reaction SiN(C(CH3)(NCH3))(CH3)* → Me-amd* + Si* on Co/Si-terminated CoSi(100), Me-amd: N,N'-dimethylacetamidinate / optB88-vdW//rev-vdW-DF2 (remark: not checked against measurements) / Δ_rE for separately adsorbed species: -0.53 eV
elementary step CH₃CH* + * → CH₃* + CH* on Mo(321) / rev-vdW-DF2 (remark: not checked against measurements) / Δ_rE for separately adsorbed species: -0.85 eV
GaN(0001), with OH on three in four of the top Ga atoms and H2O on the rest, reaction SiMe3(NMe2) → SiC5H15N(H)* (in which the surface's O-H bond parts, with what it took from the surface in brackets; SiMe3(NMe2) = (dimethylamino)trimethylsilane), 1.05 nm² cell / r2SCAN+rVV10 (remark: not checked against measurements; the polar slab has an unscreened field; the slab has a lower form) / reaction energy to the adsorbed products, relative to the separated reactants: -0.90 eV
the reaction Al(CH3CH(CH2)CH3)2(CH3)* → Al(CH3CH(CH2)CH3)2* + CH3* on Al-terminated γ-TiAl(110) / optB88-vdW//rev-vdW-DF2 (remark: this method puts whole depositions too far uphill) / Δ_rE for separately adsorbed species: -0.14 eV
dissociation of adsorbed Si₂H₆ into SiH₃SiH₂* and H* on Si-terminated t-MoSi₂(112) (tetragonal) / r2SCAN+rVV10//rev-vdW-DF2 (remark: not checked against measurements) / Δ_rE for separately adsorbed species: -1.33 eV
conversion of the ring species cyclo[C(CH₂)CHCHCHCH]* to cyclo[C(CH)CHCHCHCH]* with release of H* onto Ru(0001) / r2SCAN+rVV10//rev-vdW-DF2 (remark: not checked against measurements) / Δ_rE for separately adsorbed species: 0.09 eV
reaction Mo((CH3)3CN)2(N(CH3)2)(NH)* + H* → Mo((CH3)3CN)2(NH)* + HN(CH3)2* on Mo/N-terminated β-Mo2N(001) / optB88-vdW//rev-vdW-DF2 (remark: this method puts whole depositions too far uphill; the program warned about an electronic state) / Δ_rE for separately adsorbed species: 0.36 eV
reaction Si2H6* + Cl* → SiH3SiH2* + HCl* on Si-terminated C54-TiSi2(111) precovered with 10.3 Cl per nm², 1.36 nm² cell / rev-vdW-DF2 (remark: not checked against measurements; the surface itself rearranges; the layer rearranges into a lower form than its reference; an adsorbed state may be short-lived; it may split as it lands; the layer rearranges into a higher form than its reference, and a lower one may exist; the layer has a lower arrangement that the search missed; may include a further rebuilding of the surface) / Δ_rE for separately adsorbed species: 0.34 eV
amorphous HfO₂ film surface with an areal OH density of 6.7/nm², reaction O-H* + HfCp(NMe2)3 → O-Hf(C5H5)(NMe2)2* + HNMe2 (HfCp(NMe2)3 = (cyclopentadienyl)tris(dimethylamido)hafnium) at a full inhibitor layer of ethanethiol (bound by EtSH + OH* → C2H5S* + H2O; 3.3 per nm²), 1.19 nm² cell / HSE06-D3(BJ)//r2SCAN+rVV10 (remark: not checked against measurements; a surface atom is drawn up, over an unknown barrier; one patch of a glass that a learned potential made) / reaction energy to the adsorbed products, relative to the separated reactants: -1.31 eV / ΔE_r for non-interacting reactants going to non-interacting products: -1.22 eV
the reaction C2H4* → 2 CH2* on Si-terminated Mo3Si(110) / optB88-vdW//rev-vdW-DF2 (remark: not checked against measurements) / Δ_rE for separately adsorbed species: 0.20 eV
otherwise adsorbate-free Ge(001)-(2×1), reaction SiH2Cl* → SiH2* + Cl* (decomposition of an adsorbed fragment; the group's Cl moves to a surface Ge atom that is three or more bonds from its site, and its Si atom bonds to a surface Ge atom that is two bonds from its site) at the two atoms of one dimer (Ge-SiH2Cl and Sn-Cl), 2.56 nm² cell / r2SCAN+rVV10 (remark: not checked against measurements) / reaction energy for forming the product at the most favourable site found: 0.01 eV
β-Si₃N₄(0001) with Cl and NH coverages of 6.0 and 6.0 nm⁻², reaction Cl* + BuSH → SBu* + HCl (BuSH = butanethiol), 1.50 nm² cell / r2SCAN+rVV10 (remark: not checked against measurements) / reaction energy to the adsorbed products, relative to the separated reactants: 0.03 eV / ΔE_r for non-interacting reactants going to non-interacting products: 0.26 eV / product desorption energy: 0.23 eV
H-covered Si(001)-2×1, with one Sn atom in the nearest like top site that isn't bonded to the site, reaction H* + H* → H2(g) (recombinative desorption) at neighbouring atoms of two dimers in one row (Si-H and Si-H), 2.36 nm² cell / HSE06-D3(BJ)//r2SCAN+rVV10 (remark: not checked against measurements) / E_rxn to fully separated products: 2.33 eV / E_rxn, adsorbed final state, no desorption: 2.26 eV / E_des of the gaseous product: 0.08 eV
H* + Ti(CH₃)I₃* → CH₄* + TiI₃* on Al-terminated Al₃Ti(110) / r2SCAN+rVV10//rev-vdW-DF2 (remark: this method puts whole depositions too far uphill; may include the slab's own magnetism) / Δ_rE for separately adsorbed species: -0.36 eV
non-crystalline SiBCN with 8 atom % H (represented by Si₂₈B₂₄N₅₄C₈H₁₀), reaction Si-C + HBr → Si-Br + H-C of one molecule with one Si-C bond, at one 1.89 Å bond picked for a low transition state and as typical, with the attacked Si bonded to 2 N and 2 C, and the leaving C to 1 B and 3 Si at angles of 81°, 103° and 115° to the bond / PBE0-D3(BJ) on r2SCAN+rVV10 geometries (remark: the same calculation in r2SCAN+rVV10 missed its lab check on reaction energies; the glass is a bond-switching model; other bonds change too; this glass's gap and easiest reactions may be those of defects; the molecule splits at another bond first) / energy of the product minus that of the free molecule plus the empty glass: -0.23 eV
the reaction Ru(CO)4* → Ru(CO)3* + CO* on Ru/Si-terminated CsCl-type RuSi(110) / RPBE//rev-vdW-DF2 (remark: this method puts whole depositions too far uphill) / Δ_rE for separately adsorbed species: -0.40 eV
reaction cyclo[CH(Si)CHCHCHCH]* → (Cp)* + Si* on Si-terminated CoSi2(111) / optB88-vdW//rev-vdW-DF2 (remark: not checked against measurements) / Δ_rE for separately adsorbed species: 0.31 eV
dissociation of adsorbed Al(CH₃O)(CH₃) into adsorbed Al(CH₃) and CH₃O on the Al-terminated Al₃Ta(110) surface / r2SCAN+rVV10//rev-vdW-DF2 (remark: this method puts whole depositions too far uphill) / Δ_rE for separately adsorbed species: 0.72 eV
elementary step CH₂CN* + * → CHCN* + H* on NiSi₂(111) with Si termination / r2SCAN+rVV10//rev-vdW-DF2 (remark: not checked against measurements) / Δ_rE for separately adsorbed species: 0.24 eV
amorphous Ta2O5 with 4.7 OH per nm², reaction SiMe2(NMe2)2 → SiMe2(NMe2)* + NMe2* (SiMe2(NMe2)2 = bis(dimethylamino)dimethylsilane), 1.27 nm² cell / r2SCAN+rVV10 (remark: not checked against measurements; one patch of a glass that a learned potential made; the slab has a lower form) / reaction energy to the adsorbed products, relative to the separated reactants: -1.53 eV
Si(001)-(2×1)-H surface, reaction SiHSiH3(g) + H* → SiH2(SiH3)* (insertion in a surface bond) at a surface Ge atom next to Si, 2.36 nm² cell / ωB97M-V//r2SCAN+rVV10 with a CCSD(T) cluster correction (remark: not checked against measurements; a structure isn't fully relaxed) / ΔE_rxn from the separated reactants to the product: -3.01 eV
Si(100)-(2×1), with one Cl on each dimer atom, etch step (*Si)SiCl3 → *SiCl + SiCl2(g) (SiCl2 leaving; once the site has reacted with 2 HCl), 1.18 nm² cell / RPBE//r2SCAN+rVV10 (remark: r2SCAN+rVV10 missed its lab check on desorption; includes the strain of a crowded layer) / energy of reaction with the products at infinite separation: -0.22 eV / desorption energy (E_des) of the gas-phase product: -0.31 eV
hydrogen-free a-SiOC containing 9 at.% carbon (Si₄₂C₁₀O₆₄ cell), reaction Si-O + HCl → Si-Cl + H-O of one molecule with one Si-O bond, at one 1.7 Å bond picked for a low transition state, with the attacked Si bonded to 3 O and 1 C, and the leaving O to 2 Si at an angle of 125° to the bond / PBE0-D3(BJ) on r2SCAN+rVV10 geometries (remark: the same calculation in r2SCAN+rVV10 missed its lab check on reaction energies; the glass is a bond-switching model) / energy of the product minus that of the free molecule plus the empty glass: -1.14 eV
otherwise hydrogen-terminated GaN(0001) surface with one substitutional magnesium atom on the nearest same-sublattice top-layer site not bonded to the reaction site, reaction NH2* + H* → NH3(g) (recombinative desorption) at two neighbouring top atoms (Ga-NH2 and Ga-H), H on three top atoms in four, 1.05 nm² cell / rev-vdW-DF2//r2SCAN+rVV10 (remark: not checked against measurements; the surface rearranged as it relaxed) / E_rxn to fully separated products: 0.49 eV / E_rxn, adsorbed final state, no desorption: -0.79 eV / E_des of the gaseous product: 1.28 eV
hydroxylated monoclinic ZrO2(-111), with 4.5 bridging OH per nm², reaction O-H* + Zr(NMe2)4 → O-Zr(NMe2)3* + HNMe2 (Zr(NMe2)4 = tetrakis(dimethylamido)zirconium) at a full inhibitor layer of (dimethylamino)trimethylsilane (bound by SiMe3(NMe2) + H* → SiC3H9* + C2H7N; 3.0 per nm²), 1.33 nm² cell / rev-vdW-DF2//r2SCAN+rVV10 (remark: not checked against measurements) / reaction energy to the adsorbed products, relative to the separated reactants: 3.02 eV / ΔE_r for non-interacting reactants going to non-interacting products: 1.70 eV
scission of CH₃OH* into CH₃O* and H* on the (011) face of PtSi terminated by Si (axes b < a < c) / r2SCAN+rVV10//rev-vdW-DF2 (remark: not checked against measurements) / Δ_rE for separately adsorbed species: -1.65 eV
dissociation step *Al(CH₂CHCH₂)I → *AlI + *CH₂CHCH₂ on the (110) facet of CoAl terminated by both Al and Co / RPBE//rev-vdW-DF2 (remark: this method puts whole depositions too far uphill) / Δ_rE for separately adsorbed species: -0.42 eV
amorphous SiO₂ network, reaction Si-O + HCl → Si-Cl + H-O of one molecule with one Si-O bond, at one 1.62 Å bond picked for a low transition state, with the attacked Si bonded to 4 O, and the leaving O to 2 Si at an angle of 128° to the bond / PBE0-D3(BJ) on r2SCAN+rVV10 geometries (remark: the same calculation in r2SCAN+rVV10 missed its lab check on reaction energies; a learned potential made the glass) / energy of the product minus that of the free molecule plus the empty glass: 0.60 eV
dissociation of adsorbed WBr₄ into WBr₃* and Br* on Si-terminated t-WSi₂(112) (tetragonal) / RPBE//rev-vdW-DF2 (remark: this method puts whole depositions too far uphill; the surface itself rearranges) / Δ_rE for separately adsorbed species: -2.34 eV
clean TiN(100), reaction Ru(EtCp)(dmpd) → Ru(dmpd)* + EtCp* (Ru(EtCp)(dmpd) = (2,4-dimethylpentadienyl)(ethylcyclopentadienyl)ruthenium) at a full inhibitor layer of trimethoxy(propyl)silane (bound by Si(nPr)(OMe)3 → SiC5H13O2* + CH3O*; 1.7 per nm²), 1.78 nm² cell / optB88-vdW//r2SCAN+rVV10 (remark: not checked against measurements; a product has no bond to the surface, and might desorb; a spectator ligand has slipped on or left its metal) / reaction energy to the adsorbed products, relative to the separated reactants: 0.97 eV
reaction AlH2(acac)* → AlH(acac)* + H* on Al-terminated RuAl(100), acac: acetylacetonate / rev-vdW-DF2 (remark: this method puts whole depositions too far uphill) / Δ_rE for separately adsorbed species: 0.27 eV
Ti(0001) with 0.8 F per nm² on its terrace, etch step *TiF2 + *F → TiF3(g) (the Ti is an adatom, and takes F from the terrace), 1.19 nm² cell / r2SCAN+rVV10 (remark: not checked against measurements; r2SCAN+rVV10's magnetism here may be an artefact) / energy of reaction to the adsorbed products, desorption energy not included: 0.53 eV